With PBEsol ΔSCF on r2SCAN+rVV10 geometries, we obtain for a surface Al atom (bonded to 5 O; 1.3 Å below the adsorbate-free surface's top heavy atom) beside the adsorbed product of the step OH* + MeSO3H → O3SMe* + H2O on α-Al2O3 (0001) (hydroxylated, bridging OH: 15.3 nm⁻²) (surface concentration Γ = 0.73 nm⁻²) (remark: its lab check passed, but had no case like this; its calibration, in a metal, may not carry over; the product may have lower forms) a core-level Al 2p3/2 binding energy (from the vacuum level of the adsorbate-free surface, calibrated to one measured line) of 77.81 eV.